Relaxed structures from a DFT study of Te on P's site at the In core of the 30° Shockley partial in InP (F-43m)

They can include metastable forms and reference structures, such as a clean host or a free molecule. Learned potentials proposed many of the starting structures, and made any amorphous part.

The defect in the dipole's cell (In288P287Te, charge +2, net moment 1 μB), relaxed in r2SCAN:
576
Lattice="22.3452 -20.4671 0.9988 21.172 20.4671 -0.9253 0 0 16.707" pbc="T T T"
P 13.007 9.78 -0.398
In 27.535 7.238 -0.256
P 27.509 9.787 -0.259
In 15.435 10.621 -0.273
In 29.905 10.651 -0.347
P 15.469 13.187 -0.251
P 17.892 6.389 -0.225
P 25.137 6.381 -0.193
In 20.308 7.23 -0.19
P 20.282 9.784 -0.207
In 22.694 10.633 -0.204
P 22.698 13.188 -0.167
In 17.895 14.038 -0.175
In 25.103 14.041 -0.202
In 25.198 3.83 -0.124
P 17.969 16.598 -0.086
P 25.129 16.594 -0.119
In 20.395 17.469 -0.062
In 15.856 0.442 0.037
In 22.931 0.418 0.03
P 13.52 -0.479 0.14
In 30.033 0.547 0.15
In 20.698 -2.983 0.176
In 13.547 -3.033 0.292
In 27.988 -3.013 0.27
P 30.523 -7.249 0.406
In 11.175 -6.562 0.48
In 32.956 -6.399 0.522
P 11.225 -4.048 0.492
P 32.994 -3.809 0.452
P 8.736 -7.278 0.616
In 6.346 -3.003 0.734
In 35.443 -2.971 0.842
P 6.394 -0.441 0.87
In 4.062 0.471 0.989
P 42.968 -0.44 1.093
P 35.657 -0.42 1.248
In 40.583 0.431 1.156
P 4.407 3.004 1.241
In 6.86 3.83 1.304
P 6.92 6.386 1.423
In 35.968 3.922 1.5
P 35.974 6.46 1.547
P 9.974 -0.637 1.629
In 9.358 7.193 1.623
P 11.891 2.92 1.719
P 33.549 3.155 1.713
In 31.142 7.301 1.693
P 31.13 9.841 1.724
In 11.799 10.639 1.679
In 14.3 3.822 1.847
P 14.243 6.379 1.768
P 28.751 6.424 1.835
P 16.653 9.784 1.825
In 26.304 10.637 1.836
In 28.783 3.883 1.914
P 21.519 6.379 1.906
In 16.666 7.225 1.854
In 23.926 7.232 1.895
P 23.9 9.785 1.882
In 19.073 10.631 1.88
P 19.093 13.19 1.916
P 26.303 13.19 1.871
In 21.508 14.045 1.931
P 19.177 2.976 1.957
P 26.411 2.974 1.968
In 21.585 3.826 1.974
P 21.568 16.603 2.022
In 23.98 17.472 1.995
P 31.316 -0.458 2.119
P 24.145 -0.447 2.129
In 12.243 0.409 2.143
In 19.341 0.428 2.138
In 26.523 0.423 2.117
In 33.558 0.681 2.149
In 21.947 -16.614 2.241
P 16.943 -0.427 2.187
P 19.537 -17.479 2.284
P 22.007 -14.057 2.33
In 24.424 -13.21 2.339
In 21.99 -6.393 2.344
P 21.923 -3.839 2.269
In 17.099 -2.979 2.3
In 24.331 -2.998 2.284
In 17.212 -13.177 2.387
P 24.443 -10.651 2.373
P 17.202 -10.629 2.421
In 19.612 -9.788 2.373
In 26.864 -9.814 2.422
P 26.853 -7.251 2.395
P 19.58 -7.234 2.358
In 14.751 -6.399 2.445
P 14.707 -3.844 2.407
P 29.228 -3.849 2.386
In 29.275 -6.419 2.476
In 9.961 -3.1 2.475
In 31.646 -3.005 2.454
P 31.726 -10.697 2.571
In 12.374 -9.807 2.56
P 12.355 -7.262 2.605
P 34.174 -7.251 2.631
In 7.53 -6.43 2.712
In 36.607 -6.422 2.829
P 7.558 -3.881 2.772
In 7.826 0.43 2.8
P 36.669 -3.855 2.917
In 39.119 -3.016 3.01
P 2.978 -0.437 3.096
P 39.372 -0.462 3.223
In 0.593 0.439 3.153
In 37.009 0.413 3.308
P 8.135 2.929 3.376
P 37.117 2.98 3.552
In 10.592 3.719 3.747
P 10.584 6.304 3.733
In 34.776 7.286 3.654
In 32.336 4.013 3.799
P 32.343 6.528 3.787
In 13.002 7.199 3.842
P 13.01 9.773 3.786
In 29.92 10.67 3.824
In 27.536 7.264 3.926
P 27.518 9.812 3.919
In 15.433 10.627 3.905
P 15.461 13.194 3.93
P 15.524 2.969 3.972
P 30.008 2.992 3.975
In 17.948 3.818 4.031
In 25.196 3.836 4.048
P 17.885 6.374 3.954
P 25.142 6.388 3.982
In 20.301 7.225 3.989
P 20.285 9.782 3.969
In 22.696 10.637 3.974
P 22.714 13.195 4.009
In 17.887 14.036 4.007
In 25.122 14.058 3.974
P 22.803 2.973 4.071
P 17.95 16.596 4.104
P 25.19 16.617 4.055
In 20.373 17.464 4.119
P 27.723 -0.454 4.22
P 20.569 -0.438 4.216
In 15.657 0.425 4.238
In 22.953 0.424 4.208
In 30.085 0.431 4.183
P 23.134 -17.472 4.328
In 25.556 -16.611 4.337
In 18.347 -16.611 4.383
P 25.628 -14.055 4.433
In 20.804 -13.201 4.424
P 23.205 -7.242 4.44
In 18.375 -6.392 4.45
P 18.314 -3.839 4.382
P 25.558 -3.848 4.391
In 20.713 -2.989 4.353
In 27.97 -3.002 4.446
P 13.219 -0.435 4.369
P 18.392 -14.054 4.464
In 28.053 -13.215 4.503
P 28.088 -10.651 4.522
P 20.812 -10.643 4.46
In 16.002 -9.791 4.521
In 23.227 -9.8 4.458
P 15.973 -7.243 4.516
In 25.623 -6.407 4.472
In 13.474 -2.984 4.474
P 13.6 -10.645 4.615
In 30.516 -9.814 4.638
P 30.529 -7.236 4.583
P 32.986 -3.76 4.579
In 11.112 -6.352 4.667
In 32.95 -6.354 4.68
P 11.056 -3.763 4.686
P 8.73 -7.248 4.791
In 6.434 -2.996 4.903
In 35.45 -3 5.002
P 6.74 -0.438 4.994
In 4.298 0.43 5.13
P 42.885 -0.443 5.28
In 33.558 0.676 5.318
P 35.794 -0.464 5.396
In 40.505 0.436 5.352
P 4.447 2.984 5.408
In 6.885 3.815 5.461
P 6.933 6.378 5.585
In 35.974 3.92 5.653
P 35.977 6.458 5.729
P 33.564 3.141 5.838
In 9.364 7.197 5.79
In 11.796 10.657 5.849
P 11.84 2.885 5.927
In 31.127 7.321 5.89
P 31.125 9.856 5.905
In 14.272 3.789 6.037
In 28.781 3.863 6.044
P 14.232 6.353 5.951
P 28.747 6.413 6.002
In 16.656 7.213 6.03
P 16.651 9.775 6
In 26.301 10.638 6.015
P 19.184 2.976 6.132
P 26.402 2.976 6.138
P 21.52 6.38 6.082
In 23.926 7.23 6.07
P 23.898 9.783 6.059
In 19.072 10.625 6.056
P 19.097 13.184 6.088
P 26.295 13.187 6.056
In 21.512 14.045 6.103
P 31.443 -0.408 6.214
In 21.59 3.827 6.151
P 21.576 16.603 6.187
In 23.986 17.48 6.152
P 16.961 -0.437 6.285
P 24.14 -0.446 6.314
In 19.351 0.427 6.276
In 26.519 0.425 6.291
In 21.934 -16.609 6.421
P 19.52 -17.476 6.463
P 22.001 -14.053 6.507
In 24.417 -13.198 6.517
P 24.444 -10.641 6.549
P 19.579 -7.234 6.543
In 21.99 -6.394 6.525
P 14.707 -3.854 6.534
P 21.92 -3.839 6.455
P 29.253 -3.823 6.549
In 17.099 -2.987 6.457
In 24.327 -2.996 6.464
In 17.214 -13.177 6.565
P 17.202 -10.628 6.606
In 19.612 -9.787 6.554
In 26.867 -9.804 6.602
P 26.862 -7.24 6.57
In 14.757 -6.406 6.603
In 31.677 -2.952 6.607
In 12.102 0.402 6.565
P 31.729 -10.693 6.743
In 12.374 -9.812 6.696
P 12.358 -7.268 6.694
In 29.284 -6.394 6.65
P 34.165 -7.23 6.793
In 7.525 -6.444 6.901
In 9.926 -3.098 6.915
In 36.598 -6.409 7.012
P 7.527 -3.899 6.994
P 36.648 -3.841 7.11
In 39.094 -2.998 7.193
P 3.008 -0.426 7.182
In 7.682 0.447 7.228
In 0.617 0.44 7.264
P 39.292 -0.44 7.424
In 36.914 0.472 7.546
P 8.091 2.965 7.579
P 9.932 -0.627 7.741
P 37.099 3.017 7.736
In 34.765 7.3 7.831
In 10.56 3.74 7.943
In 32.338 3.943 7.938
P 10.575 6.319 7.91
P 32.35 6.482 7.945
In 12.997 7.206 8.015
P 13.01 9.78 7.953
In 29.903 10.656 8.007
P 15.554 2.974 8.147
P 29.986 3.019 8.13
P 17.893 6.389 8.131
In 27.532 7.245 8.096
P 20.283 9.785 8.148
P 27.507 9.794 8.094
In 15.435 10.627 8.078
P 15.468 13.193 8.099
In 30.145 0.479 8.227
In 17.964 3.837 8.203
In 25.2 3.83 8.225
P 25.136 6.381 8.161
In 20.309 7.23 8.166
In 22.695 10.633 8.152
P 22.698 13.188 8.189
In 17.895 14.039 8.176
In 25.103 14.042 8.154
P 25.129 16.595 8.236
P 22.802 2.97 8.251
P 17.966 16.6 8.264
In 20.392 17.471 8.288
P 20.527 -0.432 8.4
P 27.773 -0.436 8.36
In 15.856 0.442 8.393
In 22.925 0.419 8.385
P 23.141 -17.473 8.493
In 25.565 -16.613 8.495
In 20.697 -2.983 8.53
P 13.52 -0.479 8.495
In 18.34 -16.607 8.564
P 18.393 -14.051 8.643
P 25.632 -14.056 8.597
In 20.804 -13.199 8.603
P 20.818 -10.643 8.637
In 23.231 -9.798 8.637
P 23.213 -7.24 8.616
In 18.362 -6.386 8.628
In 25.629 -6.4 8.645
P 18.293 -3.83 8.562
P 25.571 -3.84 8.563
In 13.547 -3.032 8.647
In 27.983 -2.985 8.601
In 28.061 -13.226 8.669
P 28.09 -10.659 8.695
In 15.987 -9.785 8.699
P 15.954 -7.231 8.697
P 13.574 -10.617 8.792
In 30.516 -9.815 8.811
P 30.528 -7.237 8.756
In 11.175 -6.56 8.834
P 11.226 -4.047 8.846
P 32.978 -3.753 8.752
In 32.947 -6.344 8.85
P 8.736 -7.274 8.97
In 6.347 -3.004 9.09
In 35.425 -2.943 9.189
P 6.393 -0.441 9.224
In 4.061 0.47 9.342
P 42.959 -0.437 9.433
In 40.57 0.433 9.486
P 35.647 -0.402 9.586
P 4.408 3.004 9.595
In 6.86 3.831 9.658
In 35.941 3.908 9.849
P 6.92 6.387 9.775
P 35.973 6.452 9.899
P 9.974 -0.636 9.985
P 33.524 3.16 10.006
In 9.359 7.196 9.974
In 31.142 7.31 10.046
In 11.797 10.649 10.022
P 11.891 2.92 10.073
P 14.244 6.38 10.122
P 31.13 9.848 10.077
In 14.3 3.823 10.201
In 28.797 3.875 10.227
P 28.755 6.42 10.176
In 16.666 7.228 10.207
P 16.653 9.787 10.178
P 23.901 9.785 10.237
In 19.072 10.634 10.234
In 26.306 10.636 10.194
P 26.303 13.189 10.228
P 31.293 -0.465 10.308
P 19.18 2.977 10.313
P 26.42 2.976 10.315
In 21.588 3.826 10.329
P 21.522 6.38 10.261
In 23.929 7.231 10.25
P 19.091 13.193 10.269
In 21.506 14.047 10.285
In 23.977 17.473 10.349
In 26.541 0.422 10.429
P 21.564 16.605 10.374
P 16.946 -0.425 10.543
P 24.158 -0.445 10.472
In 12.242 0.41 10.498
In 19.343 0.429 10.496
In 33.528 0.683 10.532
P 19.528 -17.478 10.634
In 21.94 -16.614 10.592
P 21.927 -3.837 10.623
In 24.336 -2.996 10.635
P 22.006 -14.058 10.682
In 17.208 -13.179 10.741
In 24.423 -13.21 10.692
P 24.443 -10.651 10.726
In 19.612 -9.788 10.726
P 26.854 -7.251 10.746
P 19.582 -7.234 10.711
In 21.992 -6.392 10.696
P 29.228 -3.849 10.718
In 17.101 -2.977 10.655
P 17.203 -10.63 10.774
In 26.864 -9.814 10.775
In 14.752 -6.397 10.799
In 29.275 -6.416 10.824
P 14.708 -3.843 10.761
In 9.961 -3.1 10.829
In 31.639 -2.982 10.771
P 31.727 -10.694 10.92
In 12.375 -9.805 10.913
P 12.356 -7.26 10.958
P 34.173 -7.24 10.953
In 7.531 -6.431 11.068
P 7.558 -3.882 11.128
In 36.604 -6.41 11.177
In 7.824 0.43 11.154
P 36.662 -3.845 11.261
In 39.115 -3.014 11.36
P 2.969 -0.435 11.447
In 0.582 0.439 11.5
P 39.404 -0.465 11.564
In 37.034 0.38 11.649
P 8.135 2.929 11.73
P 37.099 2.964 11.902
In 34.781 7.293 12.002
In 10.592 3.721 12.1
In 32.396 4.023 12.133
P 10.583 6.305 12.085
P 32.349 6.54 12.135
P 13.007 9.779 12.132
In 13 7.203 12.192
In 29.924 10.664 12.183
In 30.029 0.509 12.275
P 15.524 2.97 12.326
P 30.032 3.047 12.309
P 17.885 6.376 12.307
P 25.149 6.386 12.336
In 20.302 7.226 12.342
In 27.548 7.251 12.276
P 20.284 9.783 12.323
P 27.522 9.802 12.273
In 15.431 10.63 12.256
In 22.696 10.638 12.328
P 15.456 13.197 12.279
In 25.122 14.058 12.328
P 22.812 2.973 12.425
In 17.948 3.819 12.384
In 25.205 3.834 12.394
P 22.713 13.197 12.363
In 17.883 14.039 12.361
P 25.188 16.618 12.409
P 17.945 16.599 12.457
In 20.368 17.465 12.472
P 27.723 -0.453 12.557
P 20.582 -0.435 12.57
In 15.657 0.426 12.593
In 22.971 0.424 12.558
P 23.128 -17.472 12.679
In 18.325 -16.618 12.732
In 25.551 -16.613 12.689
P 18.318 -3.836 12.736
P 25.568 -3.845 12.744
In 20.718 -2.986 12.706
P 13.22 -0.435 12.723
P 18.392 -14.058 12.815
P 25.626 -14.056 12.785
In 20.802 -13.203 12.776
P 20.812 -10.644 12.813
In 23.227 -9.8 12.81
P 23.206 -7.24 12.792
In 18.379 -6.389 12.803
In 25.624 -6.406 12.821
In 13.474 -2.984 12.828
In 27.985 -3.005 12.776
In 28.052 -13.217 12.855
P 28.088 -10.653 12.874
In 16.006 -9.787 12.873
P 15.976 -7.239 12.869
P 30.531 -7.237 12.932
P 33.002 -3.77 12.904
P 13.604 -10.639 12.967
In 30.516 -9.816 12.989
In 11.112 -6.353 13.021
In 32.962 -6.368 13.012
P 11.056 -3.764 13.04
P 8.732 -7.253 13.147
In 6.433 -2.996 13.257
P 6.735 -0.438 13.346
In 33.818 0.786 13.29
In 35.469 -2.988 13.363
In 4.291 0.429 13.482
P 42.886 -0.442 13.635
In 40.505 0.434 13.71
P 35.918 -0.489 13.796
P 4.444 2.983 13.76
In 6.883 3.813 13.814
P 6.931 6.376 13.939
In 35.981 3.941 14.009
P 35.989 6.476 14.08
In 9.363 7.195 14.143
P 33.587 3.146 14.196
In 11.796 10.652 14.201
P 11.84 2.885 14.279
P 14.229 6.356 14.302
In 31.141 7.303 14.251
P 31.129 9.842 14.264
In 14.271 3.792 14.389
In 28.79 3.851 14.398
P 21.522 6.379 14.435
P 28.757 6.402 14.36
In 16.654 7.214 14.382
In 23.929 7.229 14.422
P 16.648 9.776 14.351
P 23.899 9.782 14.412
In 19.069 10.626 14.408
In 26.303 10.632 14.367
P 19.094 13.185 14.441
P 26.296 13.182 14.408
P 19.186 2.977 14.484
P 26.41 2.98 14.495
In 21.593 3.827 14.502
In 21.509 14.045 14.456
P 21.574 16.604 14.539
In 23.984 17.481 14.506
P 16.966 -0.435 14.638
Te 31.525 -0.377 14.615
In 19.357 0.428 14.628
In 26.54 0.436 14.638
P 24.16 -0.443 14.669
P 19.512 -17.476 14.812
In 21.927 -16.612 14.772
P 21.927 -3.835 14.809
In 17.099 -2.986 14.81
In 24.335 -2.995 14.816
P 21.998 -14.056 14.86
In 17.225 -13.168 14.917
In 24.414 -13.204 14.87
P 24.439 -10.647 14.902
In 19.617 -9.783 14.907
P 26.848 -7.254 14.923
P 19.583 -7.229 14.896
In 21.993 -6.391 14.878
P 14.708 -3.854 14.887
P 29.231 -3.858 14.906
In 12.101 0.402 14.917
P 17.208 -10.621 14.959
In 12.374 -9.814 15.049
In 26.861 -9.817 14.954
P 12.358 -7.27 15.048
In 14.757 -6.406 14.956
In 29.27 -6.432 15.002
In 31.701 -3.211 15
P 31.727 -10.695 15.096
P 34.163 -7.235 15.144
In 7.525 -6.446 15.255
P 7.526 -3.901 15.347
In 9.925 -3.099 15.268
In 36.599 -6.42 15.369
P 36.655 -3.854 15.468
P 3.006 -0.425 15.538
In 39.098 -2.995 15.552
In 0.614 0.439 15.622
In 7.68 0.447 15.58
P 39.324 -0.441 15.805
In 36.953 0.48 15.921
P 8.09 2.965 15.932
P 9.931 -0.627 16.093
P 37.107 3.026 16.093
In 34.766 7.299 16.181
In 10.56 3.739 16.297
In 32.375 3.902 16.306
P 10.574 6.318 16.264
P 32.36 6.451 16.312
In 12.996 7.206 16.369
P 15.553 2.975 16.498
P 29.99 3.049 16.519
P 22.803 2.969 16.603
In 17.963 3.837 16.554
P 27.732 -0.461 16.747
P 23.138 -17.473 16.845
In 25.563 -16.615 16.847
P 20.532 -0.431 16.751
In 18.349 -16.606 16.921
P 18.293 -3.83 16.915
P 25.57 -3.845 16.919
P 25.629 -14.059 16.951
P 18.397 -14.05 16.997
In 20.807 -13.199 16.958
In 28.059 -13.231 17.023
P 28.086 -10.665 17.05
P 20.818 -10.643 16.991
In 23.231 -9.799 16.991
P 23.21 -7.241 16.971
In 18.362 -6.386 16.981
In 25.626 -6.405 17.002
P 13.573 -10.619 17.146
In 15.987 -9.785 17.052
P 15.954 -7.232 17.051
In 30.513 -9.828 17.168
